WMo3S6Te2 [Imm2, #44]
functional: PET-OMAD-S+D3(BJ) (machine-learned potential)
formation energy from the elements: -0.8 eV per atom

CsInS2 [I4/mcm, #140]
functional: MACE-MPA-0 (machine-learned potential)
formation energy from the elements: -0.9 eV per atom